Computed values

## GeY (space group Pnma), (100) facet, t_film = 15.8 Å
optB86b-vdW results
mean density of states in a window of roughly ±0.2 eV centred on E_F: 0.666 states/eV per atom

## AuBa2N2 (space group C2/c), (010) facet, t_film = 8.5 Å
vdW-DF3-opt1 results
mean density of states in a window of roughly ±0.2 eV centred on E_F: 0.597 states/eV per atom

## La3MgZn4 (space group R-3m), (10-10) facet, t_film = 7.3 Å
HSE06 results
mean density of states in a window of roughly ±0.2 eV centred on E_F: 0.721 states/eV per atom

## IrV8 (space group I4/mmm), (100) facet, t_film = 13.3 Å
PBEsol results
mean density of states in a window of roughly ±0.2 eV centred on E_F: 1.148 states/eV per atom

## LaNbOP (space group P4/nmm), (100) facet, t_film = 10.0 Å
PBEsol results
mean density of states in a window of roughly ±0.2 eV centred on E_F: 0.548 states/eV per atom

## AgPd2RhSc4 (space group R-3m)
optB88-vdW results
mean density of states in a window of roughly ±0.2 eV centred on E_F: 0.638 states/eV per atom

## MnNb2S6 (space group C2/m)
HSE06 results
remark: not the ground state
mean density of states in a window of roughly ±0.2 eV centred on E_F: 0.182 states/eV per atom
spin polarization ratio near the Fermi energy: -83.29 %
maximum spin magnetic moment on a single atom: 3.522 μB

## L12 Pt3Ag (space group Pm-3m), (311) surface, 3.6 Å film
HSE06 results
remark: doubtful
mean density of states in a window of roughly ±0.2 eV centred on E_F: 0.563 states/eV per atom

## GaMn2V (space group Fm-3m), (110) facet, t_film = 4.1 Å
r2SCAN results
remark: doubtful
mean density of states in a window of roughly ±0.2 eV centred on E_F: 0.645 states/eV per atom
spin polarization ratio near the Fermi energy: -31.75 %
maximum spin magnetic moment on a single atom: 3.838 μB

## BNi2Pt (space group Cmcm), (001) facet, t_film = 10.5 Å
PBEsol results
mean density of states in a window of roughly ±0.2 eV centred on E_F: 0.637 states/eV per atom

## LaNi2Zn5, (010) film, about 7 Å thick (on the ordered crystal's own axes)
SCAN+rVV10 results
mean density of states in a window of roughly ±0.2 eV centred on E_F: 0.504 states/eV per atom

## CoSc3Zn2 (space group P4/mmm), (110) facet, t_film = 4.5 Å
HSE06 results
mean density of states in a window of roughly ±0.2 eV centred on E_F: 0.515 states/eV per atom
spin polarization ratio near the Fermi energy: -34.32 %
maximum spin magnetic moment on a single atom: 1.637 μB

## SSb2Y3 (space group P-3m1), (10-10) facet, t_film = 14.4 Å
r2SCAN+D3(BJ) results
remark: doubtful
mean density of states in a window of roughly ±0.2 eV centred on E_F: 0.419 states/eV per atom

## Mg4ScZn5 (space group P4/mmm), (110) surface, 9.2 Å film
r2SCAN results
mean density of states in a window of roughly ±0.2 eV centred on E_F: 0.419 states/eV per atom

## YPdNiIn, (110) film, about 9 Å thick
optB88-vdW results
mean density of states in a window of roughly ±0.2 eV centred on E_F: 0.619 states/eV per atom

## AuLaPtSi2 (space group P4/nmm), (100) facet, t_film = 8.6 Å
HSE06 results
mean density of states in a window of roughly ±0.2 eV centred on E_F: 0.441 states/eV per atom

## Ti6CoS2 (space group P-62m), (10-10) surface, 11.6 Å film
r2SCAN results
mean density of states in a window of roughly ±0.2 eV centred on E_F: 0.704 states/eV per atom
spin polarization ratio near the Fermi energy: 14.32 %
maximum spin magnetic moment on a single atom: 0.940 μB

## Al2CuMgPd2Y3 (space group Amm2)
HSE06 results
mean density of states in a window of roughly ±0.2 eV centred on E_F: 0.490 states/eV per atom

## Ag6Au3In2, (001) film, approximately 10 Å thick, indexed in the ordered unit cell, with Bi on the outermost Ag sites
PBEsol results
remark: doubtful
mean density of states in a window of roughly ±0.2 eV centred on E_F: 0.293 states/eV per atom

## Ni3Ta, (0001) film, thickness of about 13 Å, with substitution of the outermost Ni by Cu
vdW-DF-cx results
mean density of states in a window of roughly ±0.2 eV centred on E_F: 0.984 states/eV per atom

## L21 HfPd2Sn, (110) facet, t_film = 4.6 Å
r2SCAN+SOC results
mean density of states in a window of roughly ±0.2 eV centred on E_F: 0.658 states/eV per atom

## Hf2S4Se2Ta (space group C2/m), sheet, 3-layer
LDA results
mean density of states in a window of roughly ±0.2 eV centred on E_F: 0.345 states/eV per atom

## Ag2FeLa5, (010) film, around 12 Å in thickness, indices relative to the ordered structure's axes
LDA results
mean density of states in a window of roughly ±0.2 eV centred on E_F: 0.982 states/eV per atom

## BaCaPt (space group P4/nmm), (100) surface, 7.1 Å film
r2SCAN results
mean density of states in a window of roughly ±0.2 eV centred on E_F: 0.329 states/eV per atom

## Pt5WZn4 (space group P4/mmm), (110) facet, t_film = 5.9 Å
HSE06 results
mean density of states in a window of roughly ±0.2 eV centred on E_F: 0.304 states/eV per atom

## Pt6Ni2Al, (001) film, about 8 Å thick (on the ordered crystal's own axes), with Rh for the outermost Pt
LDA results
mean density of states in a window of roughly ±0.2 eV centred on E_F: 1.717 states/eV per atom

## AgAl3 (space group P4/nmm), (110) facet, t_film = 6.1 Å
PBEsol results
mean density of states in a window of roughly ±0.2 eV centred on E_F: 0.459 states/eV per atom

## As2La3S (space group P-3m1)
HSE06 results
mean density of states in a window of roughly ±0.2 eV centred on E_F: 0.270 states/eV per atom

## full-Heusler NbNi2Sn, (110) facet, t_film = 6.5 Å
GAM results
mean density of states in a window of roughly ±0.2 eV centred on E_F: 0.988 states/eV per atom

## IrPtSn4 (space group P4/mmm)
HSE06 results
mean density of states in a window of roughly ±0.2 eV centred on E_F: 0.207 states/eV per atom

## Pt3Ti2 (space group Cmcm)
rev-vdW-DF2 results
mean density of states in a window of roughly ±0.2 eV centred on E_F: 0.633 states/eV per atom

## Co5Fe (space group P4/mmm), (101) facet, t_film = 14.3 Å
r2SCAN results
mean density of states in a window of roughly ±0.2 eV centred on E_F: 0.716 states/eV per atom
spin polarization ratio near the Fermi energy: -62.69 %
maximum spin magnetic moment on a single atom: 3.038 μB